Computed values

Crystal; Symmetry; System; Method; Shear modulus G at small strain [GPa]
NiAl; Pm-3m; in shear on (112) along [11-1], other stresses relaxed; r2SCAN meta-GGA; 55